DFT results

clean W(110), surface W atom (bonded to 10 W, and to O and Cl of the adsorbate; 0.1 Å above the adsorbate-free surface's top heavy atom) beside the adsorbed product of the step MoO2Cl* → MoO2* + Cl* (earlier: MoO2Cl2 dissociates at its bond to Cl), surface coverage 0.88 nm⁻²
functional: PBEsol ΔSCF on r2SCAN+rVV10 geometries
remark: its lab check passed, but had no case like this; the product may have lower forms
Fermi-referenced W 4f7/2 XPS binding energy calibrated to a single measured peak: 31.65 eV
binding energy offset of the tungsten 4f7/2 photoemission peak from the substrate's own peak: 0.26 eV